Compound & Space group & Case & Theory & Remark & Result \\
\hline
RuNi3Al4 & P4/mmm & (110) surface, 8.3 Å film & N12 & - & density of states within about 0.2 eV of the Fermi level 0.529 states/eV per atom \\
orthorhombic Ni$_{3}$IrGe$_{2}$ & Pmc2$_{1}$, no. 26 & - & BEEF-vdW & - & density of states within about 0.4 eV of the Fermi level 0.411 states/eV per atom \\
tetragonal AgZr$_{4}$Hf & P4/mmm, no. 123 & neutral vacancy on the Hf sublattice, 24-atom simulation cell & DFT-r2SCAN & - & mean outward shift of the defect site's first shell of neighbours -0.019 Å; largest shift of a host atom 0.062 Å \\
monoclinic ordered CdS$_{0.75}$Te$_{0.25}$ & Cm, no. 8 & - & DFT-r2SCAN & - & formation energy -0.70 eV per atom \\
YSc2Ga3N6 & C2/m & Ge substituting for Ga (site 1 of 2), 1 in 9 & DFT-HSE06 & - & calculated widest gap near the Fermi level 2.495 eV; calculated gap between filled and empty levels 0.000 eV \\
M'-lutetium tantalate & - & In atom occupying a Lu lattice site, substituted fraction x = 1/4 & DFT-HSE06 & - & calculated widest gap near the Fermi level 5.535 eV; calculated gap between filled and empty levels 5.535 eV \\
Ba2Au4In3Sb & C222 & Pb substituting for In (5-fold site), 1 in 9 & DFT-HSE06 & - & density of states within about 0.4 eV of the Fermi level 0.438 states/eV per atom \\
tetragonal ordered Sc$_{0.625}$Al$_{0.375}$N & P4mm, no. 99 & - & optB88-vdW & - & formation energy -1.82 eV per atom \\
monoclinic Nb$_{5}$Ta$_{2}$ & C2/m, no. 12 & neutral vacancy on the Nb sublattice (next to 5 Nb and 3 Ta), Nb-rich case, periodic cell with 28 atoms & DFT-r2SCAN & - & formation energy 2.99 eV \\
monoclinic In$_{3}$Se$_{2}$S$_{2}$ & C2/m, no. 12 & (110)-oriented surface, 7.4 Å thick & r²SCAN+rVV10 & - & calculated band gap 0.00 eV \\
orthorhombic KCNS & Pbcm, no. 57 & (010)-oriented surface, 9.9 Å thick & HSE06@PBE & - & ionization potential 6.66 eV \\
ScPtZn & Cmcm & neutral Zn interstitial, 36-atom cell & DFT-PBEsol & - & density of states within about 0.4 eV of the Fermi level 0.463 states/eV per atom \\
Fe$_{10}$Si & - & film, in (100) orientation,, ca. 10 Å thick & DFT-PBEsol & - & net magnetic moment 2.11 μB per atom \\
pyrochlore calcium pyroniobate & - & Ag atom occupying a Ca lattice site, substituted fraction x = 1/8 & DFT-r2SCAN & - & lattice constant a 10.43 Å; mean distance from the doped site to its 2 nearest neighbours 2.105 Å; change in volume per atom -0.118 % \\
rhombohedral PtSrBaSi & R3m, no. 160 & (11-20)-oriented surface, 10.7 Å thick & SOGGA & - & density of states within about 0.2 eV of the Fermi level 0.839 states/eV per atom \\
C54 titanium digermanide & Fddd, no. 70 & (110)-oriented surface, 8.6 Å thick & DFT-HSE06 & doubtful: it includes the strain energy of another functional's geometry & surface energy 1.74 J/m² \\
Ni$_{2}$YGe & - & film, in (10-10) orientation,, ca. 10 Å thick, in the ordered crystal's own setting, outermost Ni sites occupied by Au & DFT-HSE06 & - & work function 3.57 eV \\
hexagonal GaMnLa$_{3}$S$_{7}$ & P6$_{3}$, no. 173 & neutral vacancy on the La sublattice, 24-site supercell, all Δμ = 0 relative to the elemental phases & DFT-PBEsol & not the ground state; doubtful & formation energy 6.39 eV \\
SrZrSe3 & Pnma & (010) surface, 5.9 Å film & DFT-HSE06 & - & ionization potential 6.45 eV \\
rhombohedral Nb$_{3}$TiCN$_{3}$ & R3m, no. 160 & - & PET-MAD-S 1.6 (machine-learned potential) & - & shear modulus (Hill average) 118.1 GPa; Young's modulus (Hill average) 306.5 GPa; elastic constant C11 386.3 GPa; elastic constant C12 161.6 GPa; elastic constant C13 197.3 GPa; elastic constant C33 388.3 GPa \\
IrCo5Ni & I4mm & (100) surface, 5.1 Å film & DFT-PBEsol & doubtful: the cells may differ in a second way, such as a distortion that only some of them made, so their differences needn't come from the stated change & net magnetic moment 1.36 μB per atom \\
hexagonal Au$_{5}$Lu$_{3}$ & P-62m, no. 189 & - & DFT-r2SCAN & - & elastic constant C33 140.2 GPa; elastic constant C44 42.85 GPa; highest zone-centre vibration of the computed cell 135.6 cm⁻¹; Poisson's ratio (Hill average) 0.338; longitudinal speed of sound in a polycrystal 3.302 km/s; transverse speed of sound in a polycrystal 1.633 km/s \\
rhombohedral AlTa$_{6}$Ti$_{8}$ & R-3, no. 148 & - & DFT-HSE06 & - & density of states within about 0.4 eV of the Fermi level 0.875 states/eV per atom \\
cubic Cd$_{3}$Zr & Pm-3m, no. 221 & (111)-oriented surface, 12.5 Å thick & TM & - & density of states within about 0.2 eV of the Fermi level 0.909 states/eV per atom \\
tetragonal IrLi$_{4}$O$_{4}$ & I4/m, no. 87 & (101)-oriented surface, 9.8 Å thick & TASK & not the ground state & net magnetic moment 0.33 μB per atom \\
Cs2RbFeF6 & Fm-3m & (110) surface, 13.0 Å film & DFT-r2SCAN & - & electron affinity 3.29 eV \\
KAgInCl6 & C2 & - & DFT-HSE06 & - & density of states within about 0.2 eV of the Fermi level 0.581 states/eV per atom \\
monoclinic HfAg$_{3}$F$_{7}$ & Cm, no. 8 & - & DFT-PBEsol & - & formation energy -2.19 eV per atom \\
Sr2CaO3 & P-3m1 & Rb substituting for Sr, 1 in 8 & DFT-HSE06 & doubtful: it includes the strain energy of another functional's geometry & substitution energy 5.79 eV \\
ZrAu2Al2 & P4/nmm & (100) surface, 8.1 Å film & HISS & - & work function 4.60 eV \\
monoclinic Bi$_{2}$SnPd$_{6}$ & Cm, no. 8 & Al atom occupying a Sn lattice site, substituted fraction x = 1/4 & DFT-PBEsol & - & density of states within about 0.4 eV of the Fermi level 0.416 states/eV per atom \\
CdIn5Al2Sb8 & I-4 & far pair & PET-MAD-S 1.6 (machine-learned potential) & - & interaction energy of the pair (negative for attraction) 0.116 eV \\